Computed values

Compound	Space group	Functional	Result
K2LiAgPbO4	Cm	HLE16	computed bandgap 1.03 eV
Ti5V	Amm2	r2SCAN meta-GGA	formation energy per atom 0.08 eV per atom
Sc2InTe	R-3m	PBEsol+SOC	density of states within about 0.2 eV of the Fermi energy 0.499 states/eV per atom; mean carrier speed at the Fermi energy 4.188 10⁵ m/s
Lu6P2SbAs3	Cm	r2SCAN meta-GGA	formation energy per atom -1.63 eV per atom